DFT results

According to r2SCAN on HSE06 geometries, the (Nb_Hf–Sc_Hf) defect complex in m-HfO₂ (spin-1/2 center with charge -1 and roughly C1 symmetry) has a net spin on all the Hf atoms of 0.05 electrons, a net spin on all the Nb atoms of 0.75 electrons, a net spin on all the O atoms of 0.19 electrons and a net spin on all the Sc atoms of 0.01 electrons.
At the r2SCAN on HSE06 geometries level, the (W_Hf–V_O) defect complex in ordered Hf₀.₅Zr₀.₅O₂ (Pc) (polar orthorhombic phase, alternating Hf/Zr (001) layers, charge state -1, S = 1/2, O site coordinated by 1 Hf and 2 Zr (average distance 2.11 Å), approximately C1 symmetry) (remark: this charge is never the stable one; the ground state is unsure) shows a net spin on all the Hf atoms of 0.01 electrons, a net spin on all the O atoms of 0.19 electrons, a net spin on all the W atoms of 0.80 electrons and a net spin on all the Zr atoms of 0.00 electrons.